Computed values

MgZn5S4Se2 (P3m1, no. 156), pressurized to 4 GPa | HSE06 | CBM effective mass: 0.20 m₀
LaTiTaO6 (P-31c, no. 163) | SevenNet-0 (machine-learned potential) | E_f: -3.2 eV/atom
Pb2FeNbO6 (Fm-3m, no. 225), +1.6% uniaxial strain parallel to [110] | PBEsol (remark: not the ground state) | net spin moment: 0.5 μB/atom
Ti2Si5C7 (R3m, no. 160), under biaxial strain of -2.25% in the (0001) plane, other dimensions fixed | PBEsol | directionally averaged hole effective mass (harmonic mean): 0.883 m₀ | strain energy Es: 19.01 meV per atom | average of the two in-plane principal stresses (tension taken as positive): -12.74 GPa
FeCo2PdNi4 (P-4m2, no. 115) | PBEsol | length of lattice vector a: 3.549 Å | c lattice constant: 7.027 Å | mass density: 9.661 g/cm3 | mean nearest-neighbor separation: 2.464 Å
ordered In0.8Ga0.2P0.8As0.2 (I-4m2, no. 119) | WC | E_f: -0.2 eV/atom
Ga3Al2P4As (R3m) | r2SCAN | mass density: 3.685 g/cm3 | mean nearest-neighbor separation: 2.372 Å | length of lattice vector a: 3.891 Å | c lattice constant: 47.63 Å | avg. NN distance at the Ga site (4 neighbors): 2.389 Å
LiAlSe2 (R3m, no. 160) | HSE06 (remark: doubtful: it includes the strain energy of another functional's geometry) | E_f: -1.1 eV/atom
ordered Ga0.125Al0.875Sb0.25As0.75 (Pm, no. 6) | LAK | directionally averaged hole effective mass (harmonic mean): 0.255 m₀
Sn5SSe9 (P3m1) | LDA | directionally averaged hole effective mass (harmonic mean): 0.483 m₀
Ru2PtGa3 (P4/mmm) | PBEsol | E_f: -0.5 eV/atom
ZrTa3Si2C6 (P3m1) | MS-PBEl | density of states within about 0.4 eV of the Fermi energy: 0.252 states/eV per atom
FeIr4Al3 (P4/mmm, no. 123) | LDA | atomic volume: 13 A^3/atom
NaIn3As2Se2 (P-4m2, no. 115), same cell size and shape as CuIn3As2Se2 | PBEsol+D3(BJ) | directionally averaged hole effective mass (harmonic mean): 0.190 m₀
m-ZrO2 | r2SCAN (remark: doubtful) | directionally averaged hole effective mass (harmonic mean): 2.654 m₀
CuHg2GaSe3S (Cm), Cm order with 50% unlike pairs | M06-SX | calculated band-gap energy: 0.7 eV